DFT results

r²SCAN run on Ga7AlAs8 (F-43m), Pd on Al's site, an ordered alloy (remark: this charge state isn't settled) finished: Bader charge on Pd for defect charge state q = +1 = -0.11 e